DFT results

## OSiO adsorbed on the Co/Si termination of CoSi(100)
optB88-vdW//rev-vdW-DF2 results
remark: the same calculation in rev-vdW-DF2 missed its lab check
formation energy (against H2O(g), SiH4(g) and H2(g)): -2.30 eV

## two H at a single O vacancy site in amorphous In Zn oxide with In and Zn in the atomic ratio 1:1, mean over sites, Fermi level at the conduction band minimum, against ½O2 and ½H2
HSE06 hybrid DFT results
remark: a learned potential made the glass; not checked against measurements
formation energy (charge +2): 1.74 eV
formation energy (charge 0): 3.91 eV

## interstitial Ag near the interface of amorphous HfO2 on amorphous In3GaZn2O8, 0.5 Å into the amorphous In3GaZn2O8 from interface 2, bonded to 4 O at charge +3, bonded to 3 O + 1 Zn at charge +1, Fermi level at the VBM of amorphous In3GaZn2O8, against fcc Ag
HISS results
remark: one site in one model; includes a wider rearrangement of the stack; a hybrid's energy for a metal is a doubtful reference; not checked against measurements
formation energy (charge +3): -3.23 eV
formation energy (charge +2): -2.23 eV
formation energy (charge +1): -0.98 eV

## N occupying the oxygen site in amorphous 2:1:2 In-Ga-Zn oxide, mean over sites, Fermi level at the conduction band minimum, against ½N2 and ½O2
HSE06 (relaxed in HSE06) results
remark: a learned potential made the glass; not checked against measurements, and a related check on crystals missed
formation energy (charge +1): 5.30 eV
formation energy (charge 0): 4.72 eV
formation energy (charge -1): 3.92 eV

## CHCCHCCH adsorbed on Si-terminated PtSi(011) (axes b < a < c)
rev-vdW-DF2 results
remark: this method missed its lab check
formation energy (against CH4(g) and H2(g)): 6.78 eV

## OH adsorbed on the Al-terminated θ-CuAl2(001) surface
optB88-vdW//rev-vdW-DF2 results
remark: the same calculation in rev-vdW-DF2 missed its lab check
formation energy (against H2O(g) and H2(g)): -1.57 eV

## IrH(PF3) adsorbed on Si-terminated IrSi(011) (axes b < a < c)
r²SCAN+rVV10//rev-vdW-DF2 results
remark: the same calculation in rev-vdW-DF2 missed its lab check
formation energy (against Ir(s), HF(g), PH3(g) and H2(g)): -3.65 eV

## Mo2N in I41/amd, neutral Mo vacancy
optB86b-vdW on r²SCAN geometries results
remark: not checked against measurements; the host's order may not be its lowest; the perfect host can distort, which makes this less sure
formation energy (against bulk Mo): 0.70 eV